DFT results

Formula; System; Theory; Remark; Mean effective coordination number of Gd; Mean bond length of Gd [Å]; Mean Bader charge of Gd [e]; Shortest distance from Gd to Gd [Å]; Shortest distance from Gd to O vacancy [Å]; Mean change in the bond vectors far from the dopants [Å]
unsupported 6-cation-layer Hf0.5Zr0.5O2 (101) slab cleaved from the tetragonal P42/nmc phase; indexed on a 3.6 × 3.6 × 5.2 Å cell, Hf and Zr in alternate planes, bare, doped with 2 Gd for Hf and 1 O vacancy per 45 Å² cell, dopants in the second cation layer; r²SCAN+rVV10; not checked against measurements; 7.65; 2.340; 2.13; 3.61; 4.03; 0.04
slab model of the orthorhombic Pca21 ZrO2 (100) surface (free-standing, 6 cation layers); 2 Gd_Zr (top cation layer) + 1 V_O per 1×2 cell, cell area 51 Å², clean slab, polar axis ∥ [001]; r²SCAN+rVV10; "not checked against measurements; the doped film is only metastable"; 4.55; 2.225; 2.08; 4.17; 2.11; 0.03